Calculated properties

When wadeite-type K₂SnSi₃O₉ is calculated with r2SCAN meta-GGA, the bulk over shear modulus is 1.75, the longitudinal sound speed is 6.36 km/s, the transverse sound speed is 3.62 km/s, the mean sound speed is 4.03 km/s, the Debye temperature is 501 K and the minimum lattice thermal conductivity is 1.3 W/(m K).

We ran r2SCAN meta-GGA on Ba₃InGaGe₂ in Imm2 and found that its interband ε2 (0.5 eV) is 6.8, its interband ε2 (0.75 eV) is 7.2, its interband ε2 (1 eV) is 13, its interband ε2 (1.25 eV) is 12, its interband ε2 (1.5 eV) is 12 and its interband ε2 (2 eV) is 15.

We ran r2SCAN+rVV10 on Sr₄P in Pm-3m and found that its colour CIELAB (L*) is 65, its colour CIELAB (a*) is -6, its colour CIELAB (b*) is -7 and its colour CIELAB (C*) is 9.

When C9H19BN4O5 in Cc is calculated with HSE06 hybrid DFT, the computed band gap is 5.80 eV.